InGaZnO4 in R3m, (11-20) surface, 8.2 Å film by PBE0+D3(BJ)-ATM -> IP 7.35 eV
ferroelectric LiNbO3 in R3c, (11-20) surface, 10.3 Å film by PBE -> IP 7.11 eV
(11-20)-oriented Ga2 N1 P1 surface in No. 160, 7.1-Å-thick slab by PBE -> IP 5.31 eV
(010)-oriented ordered Sr0.25Ca0.75O surface in No. 12, 5.2-Å-thick slab by HSE06@PBE -> IP 4.37 eV
hafnium tin oxide (HfSnO4) in No. 65, (100) surface, 13.6-Å-thick slab by PBEsol -> IP 7.57 eV
boron nitride (BN), Si at the B position in a sheet, 1 of 16 replaced by PBEsol -> IP 4.52 eV
(11-20)-oriented Cd1 N2 Si1 surface in No. 160, 6.3-Å-thick slab by PBEsol -> IP 5.32 eV
(100)-oriented Ge1 Si5 surface in No. 44, slab thickness 5.8 Å, H-passivated by PBE -> IP 4.84 eV